[DFT-r2SCAN] caesium hexafluorotantalate (CsTaF6) (#65): atomic volume = 19.2 Å3/atom
[DFT-r2SCAN] spinel cadmium gallium oxide: atomic volume = 11.4 Å3/atom
[DFT-r2SCAN] Ni2MnSi (#225): atomic volume = 11.3 Å3/atom
[DFT-r2SCAN] ordered Sr0.5Ca0.5Rh2 (#216): atomic volume = 18.3 Å3/atom
[DFT-PBE] Li2CaAl (#225): atomic volume = 21.0 Å3/atom
[r²SCAN+D4] LiCeNSe (#129): atomic volume = 17.6 Å3/atom
[DFT-r2SCAN] Li2HgSn (#225): atomic volume = 18.6 Å3/atom
[r²SCAN+rVV10] niobium dioxide fluoride (NbO2F) (#187): atomic volume = 16.2 Å3/atom